8H-carborundum, (0001)-plane biaxial strain: +1.6% by MACE-MPA-0 (machine-learned potential) -> strain energy Es 9.458 meV/atom, ⟨σ∥⟩ (tension positive) 8.749 GPa
Co6TiSiGe5 [P6mm], +0.75% uniaxial strain along [0001] by DFT (LDA) -> magnetic moment per atom 0.0 μB/atom
GeCo [Pm-3m], ferromagnetic configuration by DFT (LDA) -> maximum spin magnetic moment on a single atom 0.792 Bohr magnetons
NaCrSe2 [R-3m], (0001)-plane biaxial strain: +3% by mBJ -> maximum spin magnetic moment on a single atom 2.879 Bohr magnetons; vs experimental value: unstrained NaCrSe2 (R-3m): ordered moment = 2.36 μB (for Cr, powder neutron diffraction)
ordered InSb0.25As0.75 [P-43m], (001)-plane biaxial strain: +1% by MACE-MPA-0 (machine-learned potential) -> strain energy Es 0.931 meV/atom, ⟨σ∥⟩ (tension positive) 0.474 GPa
YP [P63/mmc] by DFT-PBEsol -> density ρ 3.681 g/cm3, average nearest-neighbor distance 2.740 Å, lattice parameter a 4.746 Å, lattice parameter c 5.545 Å, closest interatomic contact involving yttrium 2.740 Å; vs experimental value: YP (Fm-3m): density = 4.32 g/cm³ (X-ray)
YCoGe2O7 [Cmme] by PBE+U -> V/N 11 Å³/atom
antiperovskite lithium oxide chloride by PBE0 -> calculated E_gap 7.2 eV
SrPbHf2O6 [Amm2], on the lattice of CaPbHf2O6 by DFT-PBEsol -> average nearest-neighbor distance 2.131 Å, ⟨d⟩ from the Sr site to its 8 NNs 2.736 Å
Pd3Bi2S2 [R-3m] by LDA (VWN) -> mean density of states in a window of roughly ±0.2 eV centred on EF 0.450 states/eV per atom
Na4Rh2HgSi [R3m] by PET-OMAD-S (machine-learned potential) -> E_form 0.1 eV atom⁻¹
zinc-blende GaSb [F-43m], -1.5% uniaxial strain along [111] by DFT (LDA) -> softest optical mode frequency at q = 0 (negative if unstable) 229.9 cm^-1
MnTe [P63/mmc], at 3 GPa by DFT (r2SCAN) -> magnetic moment per atom 2.2 μB/atom
ordered In0.2Ga0.8P0.8Sb0.2 [R3m], +0.5% axial strain in the [0001] direction by DFT-PBEsol -> V/N 23 Å³/atom
Co2NiCu2 [R3m], (0001)-plane biaxial strain: -1% by DFT-PBEsol -> V/N 11 Å³/atom
Ta2HfC3 [Immm] by DFT (LDA) (remark: doubtful: it includes the strain energy of another functional's geometry) -> E_form -0.8 eV atom⁻¹
ordered W0.5Mo0.5SSe [P3m1], (0001)-plane biaxial strain: -3% by PBE+D3(BJ) -> perpendicular strain ε⊥ along the (0001) normal 1.114 %
LiAgNb2O6 [R3] by HSE06@PBE -> calculated E_gap 4.5 eV
Ta2WSi6 [C222] by DFT-PBE -> E_form -0.4 eV atom⁻¹
MgHfO3 (magnesium hafnate) [I4/mcm] by DFT-PBE -> E_form -2.8 eV atom⁻¹
MoReSe4, isolated sheet, ε_biax = +0.5% in plane by DFT (r2SCAN) -> mean density of states in a window of roughly ±0.2 eV centred on EF 0.406 states/eV per atom
PdCo2Si6 [Immm] by DFT-PBE -> V/N 14 Å³/atom
YSc2In2N5 [P-1] by DFT-PBE (remark: doubtful: it includes the strain energy of another functional's geometry) -> total-energy difference E − E(ordered C2/m) 7.601 meV/atom
ordered SbTa0.5Nb0.5Se4, isolated sheet by DFT-PBEsol -> workfunction 5.2 eV